reduced-density amorphous InGaZnO4 (ρ = 5.53 g cm⁻³), Zn atom (bonded to 4 O; 3.23 Å from the defect) at an O vacancy holding one H (charge -1; as H on metal; the missing O was bonded to 2 In and 1 Zn; nearest metals Zn at 1.7 Å, In at 1.7 Å, In at 2.3 Å, Zn at 3.2 Å and In at 3.3 Å)
functional: DFT-r2SCAN
remark: such values missed their lab check; a learned potential made the glass; metals trap two of the electrons, and in HSE06 such forms are almost never as stable as charge +1
QCC C_Q for Zn-67: -14.6 MHz
asymmetry parameter η of the electric field gradient tensor: 0.51